Q: What does r2SCAN+rVV10 give for Rb2TcCl6 (space group I4/mmm)?
A: The electron density of states mass is 3.3 m_e, the effective density of conduction states at 300 K is 1.5e+20 per cm³, the distance to the next conduction band of its spin is 0.11 eV, the hole mass is 2.5 m_e, the hole density of states mass is 3.6 m_e and the effective density of valence states at 300 K is 1.7e+20 per cm³.

Task: estimate the r2SCAN+U result for LaCoSeO6 (space group P312).
Answer: electron density of states mass 2.6 m_e, effective density of conduction states at 300 K 1e+20 per cm³, distance to the next conduction band 0.37 eV, hole mass 4.0 m_e, hole density of states mass 5.5 m_e and effective density of valence states at 300 K 3.3e+20 per cm³

Q: What does r2SCAN+rVV10 give for CsK4CuSb2 (space group R-3m)?
A: The electron density of states mass is 0.23 m_e, the effective density of conduction states at 300 K is 2.8e+18 per cm³, the distance to the next conduction band is 0.89 eV, the hole mass is 1.2 m_e, the hole density of states mass is 3.1 m_e and the effective density of valence states at 300 K is 1.4e+20 per cm³.

Task: estimate the r²SCAN result for CuCo4InSe8 (space group F-43m).
Answer: electron density of states mass 1.6 m_e, effective density of conduction states at 300 K 5.2e+19 per cm³, distance to the next conduction band 0.12 eV, hole mass 2.3 m_e, hole density of states mass 5.1 m_e and effective density of valence states at 300 K 2.9e+20 per cm³

Q: What does r2SCAN+rVV10 give for C12H14O2S (space group P-1)?
A: The electron density of states mass is 6.2 m_e, the effective density of conduction states at 300 K is 3.9e+20 per cm³, the distance to the next conduction band is 0.16 eV, the hole mass is 6.2 m_e, the hole density of states mass is 7.2 m_e and the effective density of valence states at 300 K is 4.8e+20 per cm³.

Task: estimate the r²SCAN result for dibarium germanate (Ba2GeO4) (space group P21/c).
Answer: electron density of states mass 0.41 m_e, effective density of conduction states at 300 K 6.7e+18 per cm³, distance to the next conduction band 0.57 eV, hole mass 4.7 m_e, hole density of states mass 5.4 m_e and effective density of valence states at 300 K 3.1e+20 per cm³

Task: estimate the r²SCAN result for SmMo2O7F (space group P2/c).
Answer: electron density of states mass 7.1 m_e, effective density of conduction states at 300 K 4.8e+20 per cm³, distance to the next conduction band 0.08 eV, hole mass 3.3 m_e, hole density of states mass 6.8 m_e and effective density of valence states at 300 K 4.5e+20 per cm³

Q: What does r2SCAN+U give for MgFe(CO3)2 (space group P-1)?
A: The electron density of states mass is 5.1 m_e, the effective density of conduction states at 300 K is 2.9e+20 per cm³, the distance to the next conduction band of its spin is 0.13 eV, the hole density of states mass is 29 m_e, the effective density of valence states at 300 K is 4e+21 per cm³ and the distance to the next valence band of its spin is 1.00 eV.